Simulation summary

With HSE06, we obtain for Ge on Si's site next to interstitial C in diamond cubic Si in Fd-3m (charge -1, spin 1/2, about Cs symmetry, nucleus: Si with 4 Si at 2.32 to 2.36 Å, 3.69 Å from the atom with the most spin, mean of 2 alike) (remark: the isotropic part lacks core polarization) a principal ²⁹Si hyperfine value (smallest in size) of -19.2 MHz, a principal ²⁹Si hyperfine value (middle in size) of -20.2 MHz and a principal ²⁹Si hyperfine value (largest in size) of -27.5 MHz.